Q: What does r2SCAN meta-GGA give for the As-Cl pair (As_Si–Cl_C) in 4H-SiC (h site of Si, k site of C, net magnetization 0 μB in the +2 charge state and 1 μB in the +1 charge state, +1 charge state in a metastable structure) (remark: such values missed their lab check)?
A: The full width at half maximum of the emission band at 0 K for hole capture at charge +1 is 0.44 eV.

Task: estimate the r2SCAN+rVV10 result for interstitial Mn in ZnTe [F-43m] (remark: the guest may have taken a host atom's site).
Answer: shortest Mn–Zn separation, defect charge +1 2.50 Å and shortest Mn–Zn separation, defect charge 0 2.54 Å

Q: What does harmonic transition-state theory on rev-vdW-DF2 give for the surface reaction SiOC(CH3)(CHC(CH3)(O))(ads) → acac(ads) + Si(ads) on Rh(100) (acac: acetylacetonate) (remark: this method missed its lab check on barriers; the barrier may be too low, as DFT didn't follow the whole path)?
A: The base-10 logarithm of the forward reaction rate constant in s⁻¹ at 200 °C is 7.6, the base-10 logarithm of the forward reaction rate constant in s⁻¹ at 300 °C is 8.5, the base-10 logarithm of the forward reaction rate constant in s⁻¹ at 400 °C is 9.2 and the log10 of the backward rate constant in site⁻¹ s⁻¹ at 300 °C and unit coverages is 6.7.

Q: What does HSE06 on r2SCAN geometries give for a recoiling O atom in Si2N2O (sinoite structure, axes c < b < a, bonded to 2 Si, 200-atom cell at 0 K, kicked about 3° off [100], 18° from pointing at a bonded neighbour, on a line that passes 0.5 Å from the Si atom 1.6 Å ahead, one trajectory after a recoil of 35.7 eV) (remark: not checked against measurements)?
A: The stored defect energy after relaxation is 8.61 eV.